Compound	Space group	Case	Functional	Remark	Result
quartz (silicon dioxide)	P3221	boron-nitrogen pair (BSi–NO), energetically preferred configuration in each charge state	DFT (r2SCAN)	the spin is unsure; its two charges lie on unlike sites or axes; not checked against measurements	transition level above valence band (+1/0) 1.46 eV; pressure coefficient of the transition level's height above the valence band (+1/0) 80 meV/GPa; pressure coefficient of the transition level's depth below the conduction band (+1/0) 13 meV/GPa
AlH(CH3)2(ads) → AlH(CH3)(ads) + CH3(ads) on NiAl(100) with Al termination	-	-	rev-vdW-DF2	this method missed its lab check; the saddle has no imaginary mode on a rigid slab	activation barrier from the adsorbed reactant 0.00 eV; energy of the transition state relative to the gas-phase reactant -2.17 eV
amorphous In-Zn oxide (In:Zn = 1:2)	-	Zn atom (bonded to 5 O; to 4 O without the defect; 3.40 Å from the defect) at an O vacancy (charge +2; the missing O was bonded to 2 In and 2 Zn; nearest metals In at 2.2 Å, Zn at 2.2 Å, In at 2.3 Å, Zn at 2.8 Å and Zn at 3.4 Å)	DFT (r2SCAN)	not checked against measurements; a learned potential made the glass; without the cell's charged background, about 0.2 eV higher per unit of positive charge; with the core hole its sign may differ	initial-state Zn 1s binding-energy shift (relative to its element's mean in the defect-free film) -0.18 eV; initial-state Zn 1s binding-energy shift (relative to the same atom without the defect) -0.09 eV
interstitial O in the SiO2/Si(110) interface region	-	1.7 Å into the Si from interface 1, bonded to 2 Si at charge 0, bonded to 2 Si at charge -2	HISS	one site in one model; a metastable level in HSE06; its rebonding leaves an atom further out short of a bond; its depth differs with its charge; the same calculation in HSE06 missed its lab check	transition level above valence band of Si (-1/-2) 1.30 eV
Si2N2O (disilicon dinitride oxide)	Cmc21	boron-oxygen pair (BSi–ON), charge +1, spin 1/2, about C1 symmetry, nucleus: O with 1 B at 1.35 Å and 1 Si at 1.66 Å, 2.47 Å from the atom with the most spin	hybrid DFT (HSE06)	-	net p spin on the atom (in its PAW sphere) 0.029 electrons
H abstraction from HCOOH* forming HCOO* and H* on Ru(0001) functionalized with 2.5 acac per nm²	-	1.59 nm² cell, acac: acetylacetonate	harmonic transition-state theory on RPBE//rev-vdW-DF2	the reactant is unbound in this method, so this means little	log10 of the forward rate constant in s⁻¹ (200 °C) 13.0; log10 of the forward rate constant in s⁻¹ (300 °C) 13.1; log10 of the forward rate constant in s⁻¹ (400 °C) 13.1
Al(CH3)2/Al-terminated θ-CuAl2(001) with 2.2 dmap nm⁻² preadsorbed	-	1.83 nm² cell, dmap: 1-dimethylamino-2-propoxide	r²SCAN+rVV10//rev-vdW-DF2	the same calculation in rev-vdW-DF2 missed its lab check on clean surfaces; the surface itself rearranges; the clean surface's cell may differ in width	change in adsorption energy from the clean surface (positive if weaker) 0.19 eV
monoclinic ZrO2	P21/c	C on O's site next to Y on Zr's site, charge 0, spin 1/2, on the O site with 3 Zr at a mean 2.09 Å, about C1 symmetry, nucleus: Zr with 7 O at 2.07 to 2.26 Å, 3.12 Å from the atom with the most spin	r²SCAN on HSE06 geometries	the isotropic part is numerically unsure by about 3 MHz; the isotropic part lacks core polarization; in a test radical the isotropic part was over 25% off the all-electron value	isotropic ⁹¹Zr hyperfine coupling a -7.24 MHz
sapphire (aluminum oxide)	-	hafnium-zirconium pair (HfAl–ZrAl), charge +1, spin 1/2, about C3 symmetry, nucleus: O with 3 Al at 1.84 to 1.99 Å and 1 Zr at 2.02 Å, 2.02 Å from the atom with the most spin, mean of 3 alike	DD-PBE0 on HSE06 geometries	the sign means little, as η is near 1	quadrupole coupling eQVzz/h of ¹⁷O 2.52 MHz
a-InGaZnO4 (cooling rate 270 K/ps)	-	O atom (neighbours Ga at 1.80 Å (which has 4 O), Zn at 2.00 Å (5 O), In at 2.11 Å (6 O)), defect-free, melt-quenched sample 7, broadened by 1 eV, energy scale aligned to the experimental peak of ZnO	r²SCAN with a full core hole	not checked against measurements; a learned potential made the glass	peak cross-section of the O K-edge absorption (1st of 3 peaks) 1.06 Mb; peak cross-section of the O K-edge absorption (2nd of 3 peaks) 0.74 Mb; peak cross-section of the O K-edge absorption (3rd of 3 peaks) 0.60 Mb
reaction Ti(N(CH3)2)2Cl2(g) + 2 Si3H8(g) → TiSi2(s) + 2 CH3NCH2(g) + 2 SiH3Cl(g) + 2 H2(g) + 2 SiH4(g)	-	-	ωB97M-V with measured sublimation enthalpies and rev-vdW-DF2's formation energy of the solid	this method missed its lab check	reaction enthalpy at 298 K 0.85 eV
AlF3/α-AlF3(01-12) with one AlF3 unit added	-	ligand transfer F* + BBr3 → Br* + BFBr2, which hands Br to the added Al atom (originally bonded to 5 F), lateral cell area of 1.92 nm²	HSE06-D3(BJ)//r²SCAN+rVV10	r2SCAN+rVV10 missed its lab check on barriers; a more strongly bound state lies off this path; the barrier may be largely the molecule's release from another site	overall barrier (largest rise from any state to a later one, desorption included) 0.87 eV
CdTe (cadmium telluride)	-	strontium dopant on a cadmium site (SrCd), growth conditions chosen to minimise the dopant's formation energy, chemical potentials of -3.01 eV (Sr) and 0 eV (Cd) referenced to the elements	r²SCAN+rVV10 with HSE06 band edges	not checked against measurements	formation energy with Fermi level at valence band top (charge +2) 1.58 eV; formation energy with Fermi level at valence band top (charge 0) 1.25 eV; formation energy with Fermi level in mid gap 1.25 eV
β-silicon nitride	-	carbon-hafnium pair (CSi–HfSi), μ_tot(q = +1) = 1 μB, μ_tot(q = 0) = 0 μB, q = +1 in a metastable atomic configuration	DD-r²SCAN	such values missed their lab check	effective phonon energy (charge +1, along the +1/0 configuration coordinate) 32 meV; relaxation energy (charge 0, from the geometry of charge +1) 1.01 eV; Huang Rhys factor (charge 0, from the geometry of charge +1) 25; effective phonon energy (charge 0, along the +1/0 configuration coordinate) 35 meV; emission width at 0 K (electron capture at charge +1) 0.55 eV
GaP (gallium monophosphide)	-	technetium on the gallium site, charge -1, spin 1/2, about C3v symmetry, nucleus: P with 1 Tc at 2.29 Å and 3 Ga at 2.34 to 2.37 Å, 2.29 Å from the atom with the most spin, mean of 3 alike	r²SCAN on HSE06 geometries	the isotropic part lacks core polarization	isotropic ³¹P hyperfine coupling a -36.6 MHz; axial ³¹P hyperfine coupling b (A∥ = a + 2b) 0.66 MHz
amorphous phase of In-Ga-Zn-O with 2:1:3 cation stoichiometry	-	O atom (bonded to 3 In and 1 Zn; 3.76 Å from the defect) (the lower in coupling of 2 such) at interstitial H (charge -1; as a hydroxyl; nearest metals Zn at 2.3 Å, Zn at 2.4 Å, Ga at 2.7 Å, Zn at 2.9 Å and Ga at 3.0 Å)	DFT (r2SCAN)	such values missed their lab check; a learned potential made the glass; it may ionize in a larger cell; metals trap two of the electrons, and in HSE06 such forms are almost never as stable as charge +1	quadrupole coupling C_Q of ¹⁷O 2.36 MHz; field-gradient asymmetry η 0.78